First-principles data

Calculations on the reaction Ru(PhEt)(Et-chd) → C16H21Ru* + H* (by C-H scission; Ru(PhEt)(Et-chd) = (1-ethyl-1,4-cyclohexadiene)(ethylbenzene)ruthenium) on bare Mo(110) (1.12 nm² cell, gas at 10 Pa) with transition-state theory on optB88-vdW//r²SCAN+rVV10 (remark: r2SCAN+rVV10 missed its lab check on sticking probabilities; crowded by its periodic images) yield a log10 k_r (reverse reaction, k_r in s⁻¹) at 250 °C of 6.3 and a log10 of the reaction probability per impingement at T = 250 °C of 0.0. Calculations on the reaction F* + HfCl4 → Cl* + HfFCl3 on non-crystalline Al₂O₃ with an areal fluorine density of 7.2 atoms nm⁻² (supercell area 1.11 nm², p_gas = 10 Pa) with transition-state theory on optB88-vdW//r²SCAN+rVV10 (remark: r2SCAN+rVV10 missed its lab check on sticking probabilities; a higher saddle may lie on the way; a lower path may exist; one patch of a glass that a learned potential made; other bonds change too; the saddle may be that of another motion; the slab has a lower form; with estimated vibrations) yield a log10 k_r (reverse reaction, k_r in s⁻¹) at 250 °C of 4.6 and a log10 of the reaction probability per impingement at T = 250 °C of -0.3. With transition-state theory on r²SCAN+rVV10, we obtain for the reaction B2H6 → B2H5* + H* (in which further bonds part too, opening one of the surface's Si-O bonds) on dehydrated amorphous SiO₂ with 1.4 free OH groups per nm² and strained, exposed Si atoms (supercell area 1.45 nm², p_gas = 10 Pa) (remark: this method missed its lab check on sticking probabilities; one patch of a glass that a learned potential made; other bonds change too; the slab has a lower form) a log10 k_r (reverse reaction, k_r in s⁻¹) at 250 °C of -3.3. Calculations on the reaction Hf(NMe2)4 → C8H23HfN4* + H* (by C-H scission; Hf(NMe2)4 = tetrakis(dimethylamido)hafnium) at a full inhibitor layer of diethyl sulfide (bound by Et2S → C4H9S* + ½ H2; 2.7 per nm²) on clean Cu(111) (supercell area 1.48 nm², p_gas = 10 Pa) with transition-state theory on r²SCAN+rVV10 (remark: not checked against measurements; a product has no bond to the surface, and might desorb; the inhibitors move aside, over an unknown barrier; with estimated vibrations) yield a log10 k_r (reverse reaction, k_r in s⁻¹) at 250 °C of 10.5. Calculations on the reaction MoF6 → MoF5* + F* at a full inhibitor layer of acetic acid (bound by AcOH → C2H3O2* + ½ H2; 5.6 per nm²) on bare TiN(100) (1.78 nm² cell, gas at 10 Pa) with transition-state theory on r²SCAN+rVV10 (remark: not checked against measurements; each molecule is taken to wait as the bound ion; from a constrained structure, not a true saddle; other bonds change too; the inhibitors move aside, over an unknown barrier; the top may be a constrained point on the way into the layer; with estimated vibrations) yield a log10 k_r (reverse reaction, k_r in s⁻¹) at 400 °C of 4.0. With transition-state theory on optB88-vdW//r²SCAN+rVV10, we obtain for the reaction HfCp(NMe2)3 → C11H22HfN3* + H* (by C-H scission; HfCp(NMe2)3 = (cyclopentadienyl)tris(dimethylamido)hafnium) at a full inhibitor layer of ethanethiol (bound by EtSH → C2H5S* + ½ H2; 6.1 per nm²) on clean W(110) (supercell area 1.48 nm², p_gas = 10 Pa) (remark: not checked against measurements; a product has no bond to the surface, and might desorb; an unconfirmed saddle; with estimated vibrations) a log10 k_r (reverse reaction, k_r in s⁻¹) at 250 °C of -4.6. Calculations on the reaction [C2H6N]* + MoO2Cl2 → Cl* + [C2H6N]MoO2Cl at a full inhibitor layer of (dimethylamino)trimethylsilane (bound by SiMe3(NMe2) → SiC3H9* + C2H6N*; 0.8 per nm²) on bare amorphous HfO2 (1.19 nm² cell, gas at 10 Pa) with transition-state theory on rev-vdW-DF2//r²SCAN+rVV10 (remark: not checked against measurements; from a constrained structure, not a true saddle; in the adsorbed product the ligand only bridges to the surface; one patch of a glass that a learned potential made; with estimated vibrations) yield a log10 k_r (reverse reaction, k_r in s⁻¹) at 400 °C of 9.9. Calculations on the reaction Ru(tmm)(CO)3 → Ru(tmm)(CO)2* + CO* (Ru(tmm)(CO)3 = tricarbonyl(trimethylenemethane)ruthenium) at a full inhibitor layer of ethanethiol (bound by EtSH → C2H5S* + ½ H2; 6.3 per nm²), less one molecule per cell, on clean Ru(0001) (supercell area 1.57 nm², p_gas = 10 Pa) with transition-state theory on optB88-vdW//r²SCAN+rVV10 (remark: not checked against measurements; a spectator ligand has slipped on or left its metal; from a constrained structure, not a true saddle; the inhibitors move aside, over an unknown barrier; the top may be a constrained point on the way into the layer; with estimated vibrations) yield a log10 k_r (reverse reaction, k_r in s⁻¹) at 250 °C of 1.5.